Computed values

Q: What does hybrid DFT (HSE06) give for a Mn_Ga-Ca_Ga pair in wurtzite GaN in P6₃mc, hexagonal (charge -1, spin 2, about Cs symmetry, nucleus: Mn with 4 N at 1.87 to 2.04 Å, part of the defect and with the most spin) (remark: not checked against measurements)?
A: The ⁵⁵Mn NQCC (eQV_zz/h) is 48.8 MHz and the EFG asymmetry parameter η is 0.79.